Computed values

Calculations on a (211)-oriented surface of tetragonal Ga2W3 (P4/mbm, no. 127) with DFT (r2SCAN) yield an E_surf of 1.59 J/m². With DFT (r2SCAN), we obtain for a (301)-oriented surface of tetragonal NbTa2B2 (P4/mbm, no. 127) an E_surf of 3.39 J/m². With DFT (r2SCAN), we obtain for a (10-11)-oriented surface of rhombohedral SnAg4P10 (R3m, no. 160) an E_surf of 0.58 J/m². Calculations on a (001)-oriented surface of yavapaiite-type BaGeP2O8 with DFT (r2SCAN) yield an E_surf of 0.86 J/m². Calculations on a (010)-oriented surface of monoclinic InCd2AgS4 (Cm, no. 8) with DFT (r2SCAN) yield an E_surf of 0.41 J/m². With DFT (r2SCAN), we obtain for a (112)-oriented surface of tetragonal PtZrGe2 (P4/nmm, no. 129) an E_surf of 1.33 J/m². Calculations on the (21-30) surface of K6CdTe4 (P63mc) with DFT (r2SCAN) (remark: perhaps lowered by a distortion) yield an E_surf of 0.24 J/m². Calculations on a (105)-oriented surface of orthorhombic Cu4La3Sb4 (Immm, no. 71) with DFT (r2SCAN) (remark: perhaps lowered by a distortion) yield an E_surf of 0.68 J/m². Calculations on a (310)-oriented surface of cubic Zr3ScO (Pm-3m, no. 221) with DFT (r2SCAN) yield an E_surf of 1.75 J/m². Calculations on the (01-1) surface of Hf2MoO6 (P-1) with r²SCAN+rVV10 yield an E_surf of 1.12 J/m². With DFT (r2SCAN), we obtain for the (100) surface of Cu2PS4 (I-42m) an E_surf of 0.32 J/m². With DFT (r2SCAN), we obtain for a (011)-oriented surface of orthorhombic AlCoSc (Cmcm, no. 63) an E_surf of 1.81 J/m².